CoPdP (space group P4/nmm, No. 129), (100) surface, 5.3 Å thick layer; TM (remark: doubtful: it includes the strain energy of another functional's geometry); surface energy σ: 2.12 J m⁻²
LiInF3 (space group P-1, No. 2); DFT-PBEsol; heat of formation: -2.49 eV per atom
BaNi2Si (space group R-3m), (10-10) surface, 11.6 Å film; DFT-HSE06; calculated E_gap: 0.00 eV
Mg4Ag5Zn (space group P4/mmm, No. 123), (110) surface, 4.6 Å thick layer; DFT-PBEsol; mean density of states in a window of roughly ±0.2 eV centred on EF: 0.476 states/eV per atom
Ba3Ga5 (space group P6_3/mmc, No. 194), lanthanum at the barium position (18-fold site), site fraction 1/12; DFT-PBEsol; ΔE_sub: 0.65 eV
Ti3In3Al2 (space group P-62m, No. 189), (10-10) surface, 19.2 Å thick layer; DFT-r2SCAN; mean nearest-neighbor separation: 2.777 Å; slab thickness between the outermost nuclei: 17.58 Å; min. internuclear distance: 2.653 Å
V2MnMo (space group P4/mmm, No. 123); LDA (VWN) (remark: doubtful: it includes the strain energy of another functional's geometry); alloy formation enthalpy from the Pm-3m parent compounds VMo and VMn: 57.66 meV atom⁻¹
Mg6PtAg2 (space group P-3m1, No. 164), (10-11) surface, 14.7 Å thick layer; mBEEF (remark: doubtful: it includes the strain energy of another functional's geometry); surface energy σ: 0.85 J m⁻²
Fe5B2Si (space group I4/mcm, No. 140), magnesium at the silicon position, site fraction 1/4; HISS (remark: doubtful: the cells may be in different spin or electronic states, so their differences needn't come from the stated change); mean density of states in a window of roughly ±0.4 eV centred on EF: 0.217 states/eV per atom; DOS spin polarization near EF: -14.93 %; total magnetic moment per cell: 51.33 μB; maximum spin magnetic moment on a single atom: 2.930 μB
Ti2Pt3 (space group Cmcm, No. 63), (001) surface, 9.2 Å thick layer; MEAM (force field); surface energy σ: 2.32 J m⁻²
TaNb2W2Mo (space group Amm2, No. 38); DFT-HSE06; mean density of states in a window of roughly ±0.2 eV centred on EF: 0.564 states/eV per atom
Ti2Se (space group C2/m, No. 12), (100) surface, 13.7 Å thick layer; DFT (LDA); work function: 4.30 eV